Calculated properties

HSE12s gives the (101) surface of Rh5AgIn4 (P4/mmm) (9.4 Å film) (remark: doubtful: it includes the strain energy of another functional's geometry) a surface energy per unit area of 1.88 J/m².

HSE06 predicts that cubic WPt12(001) surface (No. 204) (film 11.1 angstroms in thickness) has a calculated band-gap energy of 0.00 eV.